Task: estimate the DFT-r2SCAN result for C segregant at the Σ3 (111)[1-10] STGB in bcc Mo (most stable interstitial site, one solute atom per 0.69 nm²) (remark: this method missed its lab check).
Answer: segregation energy from an interstitial site in bulk Mo (negative if bound) -2.44 eV